First-principles data

Within HSEsol, RaTiSeO6 (P312, #149) (P = 6 GPa) is found to have a calculated smallest direct gap of 3.284 eV.
CaAl2Bi2 (R-3m) was studied in r2SCAN, where its calculated band gap equals 0.00 eV.
Within PBEsol, LuAgOSe (P4/nmm, #129) is found to have a calculated band gap of 0.87 eV.
Within vdW-DF-C09, Hf5MoCu2 (I4/mmm, #139) is found to have a density of states within about 0.2 eV of the Fermi level of 1.078 states/eV per atom.
Within rSCAN, YScIn6 (P4/mmm, #123) is found to have a density of states within about 0.2 eV of the Fermi level of 0.431 states/eV per atom.
Within HSE06, La2Rh4PdAs3 (P-4m2, #115) (remark: doubtful: it includes the strain energy of another functional's geometry) is found to have an energy of formation of -1.08 eV per atom.
Within HSE06, Na2ZnSnSe4 (I-42m, #121) is found to have a calculated smallest direct gap of 2.665 eV and a hole mass (harmonic mean over directions) of 0.625 m_e.
Within TASK, CuNCO (P2_1/m, #11) (+0.75% equibiaxial strain in (001)) is found to have a calculated band gap of 3.80 eV.